## ZrO₂ (P4₂/nmc), substitutional hafnium on the zirconium site
r²SCAN with HSE06 band edges results
q_min (lowest stable charge state): 0.00 e

## ordered InAs₀.₂₅P₀.₇₅ (P4̄3m), interstitial titanium atom, chemically ordered alloy
r²SCAN+rVV10 with HSE06 band edges results
remark: a lower state may be missing; a further charge may be stable
q_min (lowest stable charge state): 0.00 e